Mn₂GaO₆ in #62 / r2SCAN meta-GGA / shear modulus of elasticity: 64 GPa / Young's modulus: 162 GPa
BiAl₂O₃F₃ in #157 / r²SCAN+rVV10 / K0: 80 GPa
TlBi₁₅O₈F₃₂ in #1 / HSE06 hybrid DFT / calculated energy gap: 3.99 eV
Ta₇Nb₁₂N₂₀ in #187, (0001) slab / DFT (PBEsol) / surface energy: 1.40 J/m^2
CaScHf₃N₅ in #12 / r2SCAN meta-GGA / V/N: 12.0 Å³ per atom
HgSc₂F₆ in #227 / HSE06 hybrid DFT / calculated direct gap Eg^dir: 4.46 eV
Na₂ZnSe₂ in #72, (1 1 0) slab / r²SCAN+rVV10 / surface energy: 0.48 J/m^2
CaMgSnSiP₄ in #7, (1 1 0) slab / r2SCAN meta-GGA (remark: may be polar) / surface energy: 0.74 J/m^2
SrNdAlGeO6 in R3 / HSE06 hybrid DFT (remark: 4f levels left out) / calculated energy gap: 5.54 eV
Ba₄Sb₆O₁₉ in #141 / HSE06 hybrid DFT / calculated energy gap: 2.02 eV
HfTi₂Fe₆Si₃ in #71 / r²SCAN+rVV10 / magnetization M: 0.00 μ_B/atom
Hf₂N₂Te in #15 / HSE06 hybrid DFT / V/N: 18.7 Å³ per atom